Calculated properties

crystal; symmetry; case; theory; remark; result
Ru-Ni compound RuNi₈; I4/mmm; (110) face, film thickness 10.5 Å; r2SCAN meta-GGA; -; surface energy σ 2.54 J/m^2
Ti-Ru-Ni-Al compound Ti₂RuNi₂Al₅; P4/mmm; -; HSE06 hybrid DFT; doubtful: it includes the strain energy of another functional's geometry; formation enthalpy -0.65 eV per atom
rubidium silver mercury telluride (RbAgHgTe₂); C2/m; (100) face, film thickness 6.9 Å; mBEEF; -; IP 4.15 eV
6H-barium ruthenate; -; point defect Lu_Ba (site 2 of 2), 1 in every 6 substituted; r2SCAN meta-GGA; doubtful: the result may have an error that comes from the set-up or the analysis; average distance from the dopant site to its 12 nearest neighbors 2.754 Å
Ag-Cu-Zn compound AgCu₄Zn₅; P4/mmm; (101) face, film thickness 11.2 Å; r2SCAN+SOC; -; electronic density of states near the Fermi level (within about 0.2 eV) 0.262 states/eV per atom
RuW₃Ni₂Cu₂Al₈; Fmmm; -; HSE06 hybrid DFT; -; calculated VBM–CBM gap 0.00 eV
ReSeTe; P1̄; atomically thin sheet, 1-layer-thick film; HSE06+D3; -; IP 5.33 eV
scandium nickel silicide (Sc₂Ni₆Si); -; film, in (100) orientation,, ~8 Å thick, indexed on the ordered crystal's axes; r2SCAN meta-GGA; -; electronic density of states near the Fermi level (within about 0.2 eV) 0.636 states/eV per atom
Cs4Au2AsBi; Amm2; Sn substituting for Bi, 1 in 4; r2SCAN+D3(BJ)-ATM; -; "net spin magnetic moment per cell 1 μB; highest spin magnetic moment among all atomic sites 0.193 μB"
ZnSnWO6; P-31c; -; mTASK; doubtful; hole effective mass (harmonic mean over directions) 2.789 m_e
NbAu2; P6/mmm; Zr substituting for Au, 3.12% Zr; HSE06 hybrid DFT; -; electronic density of states near the Fermi level (within about 0.4 eV) 0.317 states/eV per atom
Sr-Ca-Bi compound SrCa₈Bi₆; R3̄; -; HISS+SOC; -; calculated VBM–CBM gap 0.87 eV
Pb₄CdSe₂Te₃; Cm; point defect Te_Pb× (site 1 of 4), 30-atom host supercell; HSEsol; -; "calculated largest energy gap near the Fermi level 0.803 eV; calculated HOMO-LUMO gap 0.803 eV"
lanthanum antimonide (La₂Sb); P4/nmm; (101) face, film thickness 4.1 Å; HSE06 hybrid DFT; -; electronic density of states near the Fermi level (within about 0.2 eV) 0.773 states/eV per atom
Ta2Si; Pnma; (100) surface, 13.4 Å film; HSE06 hybrid DFT; -; electronic density of states near the Fermi level (within about 0.2 eV) 0.401 states/eV per atom
1T-niobium ditelluride; P3̄m1; point defect Bi_Nb, with 25% bismuth; r2SCAN+D3(BJ); -; "unit-cell edge length a 3.931 Å; c 6.613 Å; average distance from the dopant site to its 6 nearest neighbors 3.004 Å; change in average atomic volume 9.510 %"